DFT results

At the r²SCAN+D3(BJ) level, BaNaAgSnSe4 in C2 shows a calculated band gap of 1.20 eV.
According to HSE06@PBE, Mg4PbSiO8 in F-43m (+1% biaxial strain parallel to (111)) has a calculated band gap of 3.32 eV.
At the RPBE level, Al2PAs in R3m shows a calculated band gap of 1.49 eV.
At the r2SCAN meta-GGA level, CdZnO2 in P-4m2 shows a calculated band gap of 0.32 eV.
At the SCAN level, Ir2Pd in I4/mmm (+1.6% biaxial strain parallel to (001)) shows a calculated band gap of 0.00 eV.
At the DFT (PBEsol) level, WTiO4 in Cmmm ([100]–[001] shear strain: +3.6%) shows a calculated band gap of 0.00 eV.
According to HSE06@PBE, ZnCdTe2 in P-4m2 has a calculated band gap of 1.58 eV.
According to optB88-vdW, Na2CuCl3 in P-3m1 has a calculated band gap of 1.96 eV.
At the DFT (PBEsol) level, Ga2Al2P3As in Pm (uniaxial [100] strain of +2.4%) shows a calculated band gap of 1.04 eV.
According to HSE06 hybrid DFT, Pb3ZrHf2O9 in Cmmm has a calculated band gap of 3.50 eV.
At the DFT (PBE) level, cadmium metastannate in C2/m (-2% biaxial strain parallel to (001)) shows a calculated band gap of 0.56 eV. In experiments on unstrained CdSnO3 (perovskite), the band gap is 3.0 eV.
According to r2SCAN meta-GGA, SnGeC in Imm2 has a calculated band gap of 0.00 eV.
At the HSE06@PBE level, Li2TaNbO6 in C2/m shows a calculated band gap of 5.75 eV.
At the DFT (PBEsol) level, Ni3Al4 in C2/m ([001]–[010] shear strain: +1.5%) shows a calculated band gap of 0.00 eV.
According to DFT (PBE), Nb2Si3C5 in R3m (uniaxial [0001] strain of +2%) has a calculated band gap of 0.00 eV.
According to LAK, Sr2GaAl2Ge in Pmm2 has a calculated band gap of 0.00 eV.